crystal & space group & functional & absorption cross section per particle volume (C$_{abs}$/V) for a small sphere immersed in water, 400 to 700 nm [μm²/μm³] & absorption cross section per particle volume (C$_{abs}$/V) for a small sphere immersed in water, 700 to 1350 nm [μm²/μm³] \\
\hline
Rh2CuAl4 & P4/mmm & r²SCAN & 31 & 2.0 \\
SiTi$_{2}$Zn$_{5}$ & Pbam & r²SCAN & 15 & 6.2 \\
Ca$_{3}$Pd$_{8}$Sr & R3m & r²SCAN & 22 & 4.5 \\
CGe$_{6}$Ta$_{10}$ & P$\bar{3}$1m & r²SCAN & 13 & 4.6 \\
Cu$_{4}$Ga$_{4}$Sr & I4/m & r²SCAN & 11 & 3.0 \\
TiSbS2 & C2/c & r²SCAN & 25 & 7.4 \\
IrPd$_{2}$Zn$_{4}$ & I4/mmm & r²SCAN & 19 & 6.5 \\
Ca2PtGe2 & C2/m & r²SCAN & 15 & 8.5 \\
AuBi$_{2}$Sr & Cmcm & r²SCAN+rVV10 & 15 & 5.2 \\
AgBaMgPd & R3m & r²SCAN & 32 & 6.5 \\
Co$_{3}$PtSc$_{2}$ & P6$_{3}$/mmc & r²SCAN & 14 & 4.4 \\
Ga$_{3}$SrZn & I4mm & r²SCAN & 12 & 5.4 \\
Al$_{4}$Ga$_{3}$Zn & Pmna & r²SCAN & 2.1 & 0.71 \\
HfPdAu & P4/nmm & r²SCAN & 8.8 & 7.4 \\
CGe$_{2}$Ta$_{4}$ & Pbam & r²SCAN & 12 & 4.9 \\
AlGe$_{2}$LaTi & I$\bar{4}$m2 & r²SCAN & 13 & 4.3 \\